First-principles data

* spinel Lu2MgSe4, at 300 K: r²SCAN+rVV10 lattice heat conductivity 5.6 W/(m·K), lattice contribution to thermal conductivity in the isotopically pure limit 5.7 W/(m·K), lattice contribution to the thermal conductivity with 100 nm grains 2.6 W/(m·K), lattice contribution to the thermal diffusivity 3.7 mm²/s, CV/V 1.49 MJ/(m³ K), heat-capacity-weighted anharmonic linewidth-to-frequency ratio in percent 1.2
* BaSnSr (Pnma), at 600 K: DFT (r2SCAN) lattice contribution to the thermal conductivity parallel to a 0.50 W/(m·K), lattice contribution to the b-axis thermal conductivity 0.57 W/(m·K), κ_lat (c axis) 0.60 W/(m·K)
* As2BaCa2 (P-3m1), at 600 K: r²SCAN+rVV10 lattice heat conductivity 1.6 W/(m·K), lattice contribution to thermal conductivity in the isotopically pure limit 1.7 W/(m·K), lattice contribution to the thermal conductivity with 100 nm grains 1.3 W/(m·K), lattice contribution to the thermal diffusivity 1.3 mm²/s, CV/V 1.26 MJ/(m³ K), heat-capacity-weighted anharmonic linewidth-to-frequency ratio in percent 3.3
* BaNdInO4 (P21/c), at 300 K: DFT (r2SCAN) lattice contribution to the thermal conductivity parallel to a 2.0 W/(m·K), lattice contribution to the b-axis thermal conductivity 2.3 W/(m·K), κ_lat (c axis) 1.8 W/(m·K)